DFT results

According to PBE, ordered ZnS0.4Se0.6 (I-4m2, tetragonal) (+1.5% biaxial strain in the (100) plane, other dimensions held) has a CBM effective mass of 0.11 m_0. According to vdW-DF-cx, ordered Sn0.5Si0.5O2 (C2, monoclinic) (-1.5% biaxial strain in the (100) plane) has a CBM effective mass of 0.68 m_0. At the PBE+D3(BJ) level, ordered In0.25Ga0.75S (P3m1, trigonal) shows a CBM effective mass of 0.18 m_0. At the PBE level, ordered Ge0.5Si2.5N4 (I-4, tetragonal) (+3% biaxial strain in the (110) plane, other dimensions held) shows a CBM effective mass of 0.47 m_0. At the LDA (VWN) level, cubic perovskite YAlO3 (at 7.5 GPa) shows a CBM effective mass of 0.44 m_0. At the PBE+D3(BJ) level, ordered WS1.25Se0.75 (P3m1, trigonal) shows a CBM effective mass of 0.54 m_0. According to PBEsol, GeZrO4 (P2_1/m, monoclinic) (-1% uniaxial strain along [010]) has a CBM effective mass of 1.17 m_0. According to r2SCAN, Ga2Al3Sb5 (I-4m2) (at 6 GPa) has a CBM effective mass of 0.27 m_0. According to PBE, the lead strontium titanium oxide PbSrTi2O6 (Fm-3m, cubic) has a CBM effective mass of 0.61 m_0. According to LDA, Li2BiSbO6 (R3, rhombohedral) (+1.6% biaxial strain in the (0001) plane) has a CBM effective mass of 0.42 m_0. At the PBE+D3(BJ) level, CdZn2S2Se (P3m1, trigonal) shows a CBM effective mass of 0.13 m_0. At the vdW-DF-cx level, cubic CsPbBr3 (Pm-3m, cubic) shows a CBM effective mass of 0.20 m_0. At the GLLB-SC level, the scandium niobium oxide ScNbO4 (P-4m2, tetragonal) (at 2 GPa) (remark: doubtful) shows a CBM effective mass of 0.94 m_0. According to optB88-vdW, the indium gallium aluminum antimonide In2GaAl2Sb5 (Cm, monoclinic) (-1.5% biaxial strain in the (001) plane) (remark: doubtful: the gap is so narrow that the bands may be inverted) has a CBM effective mass of 0.02 m_0. According to PBEsol, ScAlO3 (R32) (-0.75% biaxial strain in the (11-20) plane) (remark: doubtful) has a CBM effective mass of 1.75 m_0. According to PBE, hexagonal perovskite CsMgCl3 (+1.5% uniaxial strain along [0001]) has a CBM effective mass of 0.39 m_0.